Compound, System, Functional, avg. d(Hf–O_carboxyl) [Å], dav(Hf–N_amine) [Å], Mean Hf–O(hydroxo) distance [Å], "Hydrogen-bond number NHB (donor: solute, acceptor: outer waters)", Number of solute–outer water hydrogen bonds with the solute as acceptor
[Hf(C2H4NO2)2(OH)4]2- in aqueous media, "pentagonal bipyramidal, singlet, ligand bound by 2 amine N and 1 carboxyl O; ligand, in any protonation state: glycinate", B3LYP-D4/C-PCM with 12 explicit outer waters, 2.256, 2.417, 2.101, 1, 11